{"compound": "BaH(OH)", "space_group": "Pnma, No. 62", "system": "temperature: 300", "method": "Boltzmann equation in r²SCAN", "average phonon linewidth-to-frequency ratio at room temperature from the Boltzmann transport equation with r2SCAN [%]": 23.87}
{"compound": "BiSb3F20", "space_group": "C2, No. 5", "method": "DFT-HSE06", "HSE06 conduction-band complexity factor": 0.7, "m_e* (HSE06, lightest direction) [m_0]": 2.18, "HSE06 conduction-band effective mass in the heavy-mass direction [m_0]": 3.51, "minimum vertical separation between the two lowest conduction bands near the CBM (HSE06) [eV]": 2.22, "assured electron Fermi-surface complexity factor N_v*K* at the HSE06 level": 0.7, "assured DOS mass m_d* for electrons from HSE06 [m_0]": 2.25}
{"compound": "HfNiGa", "space_group": "P-62m, No. 189", "method": "DFT-r2SCAN", "density [g/cm^3]": 11.20, "energy relative to competing phases [meV per atom]": -64, "atomisation energy per atom [eV/atom]": 5.29, "DOS(E_F) [per eV per atom]": 0.25}
{"compound": "Sr2ZnAsN", "space_group": "P2_1/m, No. 11", "method": "Boltzmann equation in r²SCAN+rVV10", "wave-like tunneling fraction of the lattice thermal conductivity at room temperature from r2SCAN with van der Waals corrections [%]": 2.87, "lattice thermal conductivity anisotropy ratio κ_max/κ_min at room temperature (BTE, r2SCAN)": 2.05, "lowest principal lattice thermal conductivity at room temperature from the phonon Boltzmann equation with r2SCAN force constants [W/m-K]": 2.78, "mean relative phonon linewidth at room temperature (dispersion-corrected r2SCAN) [%]": 1.5, "directionally averaged lattice thermal conductivity κ_L at room temperature from the r2SCAN phonon BTE [W/m-K]": 4.12}
{"compound": "Sr2Pd4Sn3", "space_group": "P-62m, No. 189", "system": "gap: HSE06, wavelength: 365, period: 100, width: 30, height: 150", "method": "Meep, on r²SCAN", "extinction ratio of the wire-grid polariser at a wavelength of 365 nm [dB]": 17.4, "wire grid polarizer transmission (365 nm) [%]": 63}
{"compound": "CuHg2AlSe4", "space_group": "I-42m, No. 121", "system": "(001) facet", "method": "r²SCAN+rVV10", "remark": "may be polar", "surface energy γ [J m-2]": 1.25}
{"compound": "CaAuP", "space_group": "P6_3/mmc, No. 194", "method": "DFT-PBEsol", "density [g/cm^3]": 7.33, "energy relative to competing phases [meV per atom]": -95, "DOS(E_F) [per eV per atom]": 0.12}
{"compound": "BeGeP2", "space_group": "I-42d, No. 122", "method": "PBEsol, with HSE06's band energies", "μ(m*_DOS/m_0)^(3/2) for holes [cm2/V·s]": 210, "hole mobility perpendicular to the c axis in a tetragonal, trigonal or hexagonal crystal [cm2/V·s]": 440}
{"compound": "Zr2TiN2", "space_group": "Immm, No. 71", "method": "DFT-r2SCAN", "mean atomic volume [Å3/atom]": 13.4}
{"compound": "Ho2V2C3", "space_group": "C2/m", "method": "DFT-r2SCAN", "bulk modulus B_0 [GPa]": 147}
{"compound": "ordered AgIn0.5Ga0.5S2", "space_group": "I-4, No. 82", "method": "DFT-HSE06", "mean atomic volume [Å3/atom]": 23.3}
{"compound": "NaCd2", "space_group": "P6/mmm, No. 191", "method": "r²SCAN+rVV10", "ω_p,mid/ω_p,max (principal values)": 0.77, "flat-surface solar absorptance [%]": 24, "T_vis (daylight, 10 nm thick film) [%]": 16, "plasmonic quality factor −ε_1/ε_2 at 633 nm": 0.31, "spectral reflectance at 633 nm [%]": 70, "absolute reflectance anisotropy between polarizations at 633 nm [points]": 9}
{"compound": "Hf3Co8Cu", "space_group": "R3m, No. 160", "system": "(10-14) facet", "method": "DFT-r2SCAN", "surface energy γ [J m-2]": 2.49}
{"compound": "tetragonal TlInTe2", "space_group": "I4/mcm, No. 140", "method": "DD-RSH-CAM with spin-orbit coupling", "calculated electronic band gap [eV]": 0.84, "lab value": "band gap 0.86 eV (indirect)"}
{"compound": "LuZrGe4", "space_group": "Amm2, No. 38", "system": "(100) facet", "method": "DFT-r2SCAN", "work function [eV]": 4.36}
{"compound": "ordered Mg0.5Hg0.5Te", "space_group": "I-42d, No. 122", "system": "(100) facet", "method": "r²SCAN+rVV10", "surface energy γ [J m-2]": 0.37}
{"compound": "ScPt2Si", "space_group": "Cmcm, No. 63", "method": "r²SCAN, from the Fermi surface", "average unscreened plasma frequency [eV]": 3.73}
{"compound": "Na6Ge2S7", "space_group": "C2/c, No. 15", "method": "DFT-r2SCAN", "calculated direct gap E_g^dir [eV]": 3.06}
{"compound": "thortveitite-type In2Si2O7", "method": "r²SCAN with independent particles and HSE06's gap, at 589 nm", "Δn at 589 nm (for hν < direct E_g)": 0.069, "index of refraction at λ = 589 nm (if hν is below the direct bandgap)": 1.76}
{"compound": "Pb4TiO6", "space_group": "Cc, No. 9", "method": "DFT-r2SCAN", "magnetic moment [μB per atom]": 0.00}
{"compound": "CaV4O10", "space_group": "Pmm2, No. 25", "method": "DFT-HSE06", "phonon mean free path at which the normalized cumulative κ_L reaches 0.5 (BTE with HSE06, T = 300 K) [nm]": 13.3, "fraction of the scattering of heat-carrying phonons arising from four-phonon (4ph) processes in an HSE06 Boltzmann transport calculation at room temperature [%]": 16.5, "HSE06 lattice thermal conductivity for 50 nm grains normalized to the bulk value at room temperature [%]": 68.9}
{"compound": "KGaSb4", "space_group": "Pnma, No. 62", "method": "DFT-HSE06", "magnetic moment [μB per atom]": 0.00}
{"compound": "Fe2O(PO4)", "space_group": "C2/c, No. 15", "method": "PBEsol+DMFT at 600 K with no U on the anions", "remark": "with a gap that is probably too wide", "DMFT absorption onset (α = 5 μm⁻¹) in the insulating state [eV]": 4.2, "optical absorption coefficient α at λ = 633 nm (DMFT) [per μm]": 0.0, "DMFT reflectance at 633 nm [%]": 8, "paramagnetic band gap in the DMFT optical calculation [eV]": 3.1, "DMFT solar absorptance of a 200 nm film [%]": 0.8}
{"compound": "Cu2BeGeTe4", "space_group": "I-4, No. 82", "method": "r²SCAN+rVV10", "shear modulus [GPa]": 31, "elastic modulus (E) [GPa]": 80}
{"compound": "Y2NiIn2Sn4", "space_group": "Cmmm, No. 65", "method": "anisotropic Eliashberg theory in r²SCAN", "Tc within anisotropic Migdal-Eliashberg theory at the r2SCAN level [K]": 0.3}
{"compound": "Sr3Nb2O7", "space_group": "Cmcm", "method": "r²SCAN, harmonic", "min ω_opt(Γ) (r2SCAN, < 0 if imaginary) [cm-1]": 49, "r2SCAN frequency of the highest-lying Γ phonon before the LO-TO correction [cm-1]": 739, "DFT (r2SCAN) frequency of the lowest-lying period-doubling lattice mode (imaginary taken as negative) [cm-1]": -33, "r²SCAN minimum phonon frequency (negative if imaginary, otherwise set to 0) [cm-1]": -33, "highest phonon frequency calculated with r2SCAN [cm-1]": 739}
{"compound": "Ti4ZnIn3", "space_group": "P4/mmm, No. 123", "system": "NSP calculation", "method": "DFT-r2SCAN", "density [g/cm^3]": 6.92, "atomisation energy per atom [eV/atom]": 3.66, "DOS(E_F) [per eV per atom]": 0.711}
{"compound": "Ag2TeI4", "space_group": "I4/m", "system": "(112) surface", "method": "r²SCAN+rVV10", "surface energy γ [J m-2]": 0.23}
{"compound": "Ba3Sn2N2", "space_group": "P2_1/m, No. 11", "method": "anisotropic Eliashberg theory in PBEsol", "critical temperature within the anisotropic Migdal–Eliashberg formalism [K]": 0.6}
{"compound": "Pt2InBi", "space_group": "P-6m2, No. 187", "method": "DFT-r2SCAN", "shear modulus [GPa]": 40, "elastic modulus (E) [GPa]": 108}
{"compound": "tetragonal BaTiO3", "space_group": "P4mm, No. 99", "method": "DFT-r2SCAN", "calculated electronic band gap [eV]": 2.23, "lab value": "band gap 3.3 eV (n-type)"}
{"compound": "pyrochlore Lu2V2O7", "method": "r²SCANh", "mean atomic volume [Å3/atom]": 11.0}